Calculated properties

- Cu2HgGeSSe3 in Cm: PBEsol bulk elastic modulus 69 GPa
- P1 Pd2 in Cmc2<sub>1</sub>, no. 36: MACE-MPA-0 (machine-learned potential) (remark: doubtful: it relaxed to a cell whose proportions differ from the given one's by over 8%) bulk elastic modulus 139 GPa
- As1 Bi1 P4 Y6 in C2/m, no. 12: PET-OMAD-S (machine-learned potential) bulk elastic modulus 82 GPa
- Co1 Ge1 La1 N1 in P4/nmm, no. 129: PBEsol bulk elastic modulus 146 GPa
- Hf4 In1 Rh1 in P4/mmm, no. 123: PET-OMat-S (machine-learned potential) bulk elastic modulus 114 GPa
- Ir1 Pt1 Si2 Zr2 in Pmn2<sub>1</sub>, no. 31: PBEsol bulk elastic modulus 210 GPa
- Cu1 Pd1 Ta10 in P-1, no. 2: EAM (force field) bulk elastic modulus 166 GPa
- Ge1 Ir1 Se1 in P2<sub>1</sub>, no. 4: PET-OMAD-S (machine-learned potential) bulk elastic modulus 144 GPa